First-principles data

According to DFT (r2SCAN), a Zn atom (bonded to 4 O; 3.77 Å from the defect) at interstitial H (charge -1; as H on metal; nearest metals Zn at 1.6 Å, Zn at 1.8 Å, Zn at 3.0 Å, Zn at 3.0 Å and Zn at 3.2 Å) in a-GaZnO (Ga:Zn = 1:5) (remark: such values missed their lab check; a learned potential made the glass; usually not the lowest form at this charge) has a zinc-67 quadrupolar coupling C_Q of -16.5 MHz and an EFG asymmetry parameter η of 0.31.